DFT results

am-HfO2 with a surface F concentration of 6.7 at./nm², Hf atom (bonded to 4 Cl, and to 2 F of the surface) of intact adsorbed HfCl4, coverage 0.84 per nm² | PBEsol ΔSCF on r²SCAN+rVV10 geometries (remark: its lab check passed, but had no case like this; one small patch, and a learned potential made the glass; the surface is metastable, as it has a lower form; a bond of the surface opens; less sure for a transition metal in a compound) | hafnium 4f7/2 core-electron binding energy shift (ΔCEBE) from the same level in the substrate 0.86 eV